First-principles data

ωB97X-D3(BJ) predicts that the homogeneous gas reaction Al(CH3)2Cl + GeH3 → Al(CH3)2 + GeH3Cl (abstraction route) has a partial atomic charge (Hirshfeld) on Al in product 1 of 0.37 e, an interatomic distance R(Ge-Cl) of the newly created bond in the second product of 2.15 Å, a Mayer bond order (MBO) of the newly formed Ge–Cl bond in the second product of 1.01 and a Hirshfeld charge at the Ge center of the second product of 0.33 e.